First-principles data

According to GGA-PBEsol, a (11-20)-oriented surface of Ca2N [R-3m, rhombohedral] (5.3 Å thin film) has a N(E) within ~0.2 eV of E_F of 0.631 states/eV per atom.
At the GGA-PBEsol level, a (100)-oriented surface of rutile WO2 (10.0 Å thin film) shows a N(E) within ~0.2 eV of E_F of 0.331 states/eV per atom.
According to GGA-PBE, TaNbCN [R3m, rhombohedral] has a N(E) within ~0.2 eV of E_F of 0.292 states/eV per atom and a mean Fermi velocity ⟨v_F⟩ of 7.674 10⁵ m/s.
According to GGA-PBEsol, a (100)-oriented surface of BaCoNiAs2 [I-4m2, tetragonal] (7.9 Å thin film) has a N(E) within ~0.2 eV of E_F of 0.669 states/eV per atom.
At the PBE+D3(BJ) level, a freestanding sheet of NbWTe4 [Pmn21, orthorhombic] (4L) shows a N(E) within ~0.2 eV of E_F of 0.391 states/eV per atom.
According to GGA-PBE, a (110) surface slab of AlCu (t ≈ 8 Å, outermost Al atoms replaced with Ir) has a N(E) within ~0.2 eV of E_F of 0.494 states/eV per atom.
At the GGA-PBE level, a (100)-oriented surface of Nb4CN2 [I4/mmm, tetragonal] (8.9 Å thin film) shows a N(E) within ~0.2 eV of E_F of 0.515 states/eV per atom.
According to GGA-PBEsol, the (110) surface of ScVGe4 [F222] (6.5 Å film) has a N(E) within ~0.2 eV of E_F of 0.589 states/eV per atom.
According to LDA, a (110)-oriented surface of LaNiSi [I41md, tetragonal] (5.8 Å thin film) has a N(E) within ~0.2 eV of E_F of 0.800 states/eV per atom.
According to LDA, purple plague (Al2Au) [Fm-3m] has a N(E) within ~0.2 eV of E_F of 0.301 states/eV per atom and a mean Fermi velocity ⟨v_F⟩ of 11.00 10⁵ m/s.
According to r²SCAN, a (110)-oriented surface of body-centered cubic Au (11.5 Å thin film) has a N(E) within ~0.2 eV of E_F of 0.287 states/eV per atom.
According to GGA-PBE, a (0001) surface slab of Ag (approximately 14 Å thick) has a N(E) within ~0.2 eV of E_F of 0.306 states/eV per atom.
At the r²SCAN level, a (001)-oriented surface of Nb [Im-3m, cubic] (6.6 Å thin film) shows a N(E) within ~0.2 eV of E_F of 1.616 states/eV per atom.
According to GGA-PBE, a (0001) surface slab of ReFe3 (approximately 10 Å in thickness, {0001}-oriented in the parent hexagonal frame, iridium in place of the outermost iron) (remark: doubtful) has a N(E) within ~0.2 eV of E_F of 0.875 states/eV per atom.
According to GGA-PBE, a (11-20)-oriented surface of AuAg [P-6m2, hexagonal] (7.3 Å thin film) (remark: doubtful) has a N(E) within ~0.2 eV of E_F of 0.280 states/eV per atom.
At the GGA-PBEsol level, ordered Hf0.5Ti0.5CuGe [I4mm, tetragonal] shows a N(E) within ~0.2 eV of E_F of 0.328 states/eV per atom.
At the LDA level, a sheet of PtSTe [P3m1] (2 layers) (remark: doubtful) shows a N(E) within ~0.2 eV of E_F of 0.193 states/eV per atom.
According to GGA-PBE, a (10-10)-oriented surface of alpha-Zr (8.3 Å thin film) has a N(E) within ~0.2 eV of E_F of 1.665 states/eV per atom.
According to WC, a (010)-oriented surface of CSi7 [Cm, monoclinic] (7.3 Å thin film) has a N(E) within ~0.2 eV of E_F of 0.210 states/eV per atom.
At the MS2 level, TiSSe [P3m1, trigonal] shows a N(E) within ~0.2 eV of E_F of 0.176 states/eV per atom and a mean Fermi velocity ⟨v_F⟩ of 3.549 10⁵ m/s.
At the GGA-PBEsol level, a (110) surface slab of Mn2PdNi (roughly 8 angstroms thick, using the ordered phase's crystallographic axes) shows a N(E) within ~0.2 eV of E_F of 0.569 states/eV per atom, a spin polarization around the Fermi energy of -20.70 % and a maximum site-projected spin moment of 3.757 Bohr magnetons.
According to GGA-PBEsol, a (10-10)-oriented surface of Sc2YN3 [P-3m1, trigonal] (8.5 Å thin film) has a N(E) within ~0.2 eV of E_F of 0.356 states/eV per atom.
At the GGA-PBEsol level, Zr3Al [Pm-3m] shows a N(E) within ~0.2 eV of E_F of 0.724 states/eV per atom and a mean Fermi velocity ⟨v_F⟩ of 3.362 10⁵ m/s.
According to GGA-PBE, a freestanding sheet of TaTe2 [P63/mmc, hexagonal] (2L) has a N(E) within ~0.2 eV of E_F of 0.889 states/eV per atom.
According to optB88-vdW, AuCuSn2 [Pnnm] has a N(E) within ~0.2 eV of E_F of 0.335 states/eV per atom.
According to GGA-PBE, Ge-IV has a N(E) within ~0.2 eV of E_F of 0.174 states/eV per atom.
According to GGA-PBEsol, CoZnAsBr [R3m, rhombohedral] has a N(E) within ~0.2 eV of E_F of 0.345 states/eV per atom and a mean Fermi velocity ⟨v_F⟩ of 3.600 10⁵ m/s.
According to WC, the (100) surface of WMoSi4 [C2/m] (11.8 Å film) has a N(E) within ~0.2 eV of E_F of 0.436 states/eV per atom.
At the GGA-PBEsol level, a (10-10)-oriented surface of CSi2 [P-3m1, trigonal] (8.3 Å thin film) shows a N(E) within ~0.2 eV of E_F of 0.262 states/eV per atom.
According to AM05, the (110) surface of TiTaSi4 [F222] (8.3 Å film) has a N(E) within ~0.2 eV of E_F of 0.535 states/eV per atom.
At the LDA level, a (100) surface slab of AlSb (approximately 14 Å thick) (remark: doubtful) shows a N(E) within ~0.2 eV of E_F of 0.401 states/eV per atom.
According to GGA-PBEsol, MnZn [Pm-3m, cubic] has a N(E) within ~0.2 eV of E_F of 0.535 states/eV per atom, a mean Fermi velocity ⟨v_F⟩ of 3.067 10⁵ m/s and a maximum site-projected spin moment of 2.714 Bohr magnetons. In experiments on Mn0.50Zn0.50 (alloy, β1, CsCl type, Pm-3m), the ordered moment is 3.4 μB (for Mn, canted, total Mn moment, neutron diffraction).